Computed values

scandium sesquiselenide (Sc2Se3) (P-31c) by r²SCAN → elastic stiffness constant C11 103 GPa, elastic stiffness constant C12 30.5 GPa, elastic stiffness constant C13 31.7 GPa, elastic stiffness constant C33 94.7 GPa, elastic stiffness constant C44 32.5 GPa, elastic stiffness constant C15 0.0 GPa